DFT results

optB88-vdW//r2SCAN+rVV10 predicts that the reaction RuO4 → RuO3* + O* at a full inhibitor layer of iodoethane (bound by EtI → C2H4* + I* + ½ H2; 2.5 per nm²) on clean Ru(0001) (1.57 nm² surface unit cell) (remark: not checked against measurements; from a constrained structure, not a true saddle; the inhibitors move aside, over an unknown barrier) has a ΔETS (vs. separated reactants) of -3.63 eV and a change in transition-state energy due to the inhibitor (inhibited − uninhibited, most favorable site on each) of 0.94 eV.